Calculated properties

Crystal, System, Theory, Remark, C_Q(¹⁷O) [MHz]
amorphous InGaZnO4 of low density (4.75 g/cm³), "O atom (bonded to 1 In, 1 Ga and 1 Zn; 3.46 Å from the defect) at interstitial H (charge -1; as H on metal; nearest metals Ga at 1.5 Å, Ga at 3.2 Å and In at 4.0 Å)", HSE06 on r2SCAN geometries, such values missed their lab check; a learned potential made the glass; usually not the lowest form at this charge, 3.22